DFT results

| compound | system | theory | remark | G_rel of the reactant complex (RC) at 25 °C, with the infinitely separated reactants set to zero [kJ/mol] | free energy of activation for Si–O bond formation with Si–Cl bond cleavage and 2 hydrogen transfers at 25 °C, measured from the isolated reactants [kJ/mol] | G_rel of the product complex (25 °C, reference: infinitely separated reactants) [kJ/mol] |
|---|---|---|---|---|---|---|
| HF-mediated hydrolytic cleavage of the Si–Cl bond of Si(OH)3-Cl in water | 1 M etchant, +3 explicit H2O, direct reaction, no adduct formed | r2SCAN-D4/SMD//B3LYP-D4 | this method missed its lab check | 13.4 | 47.8 | -23.8 |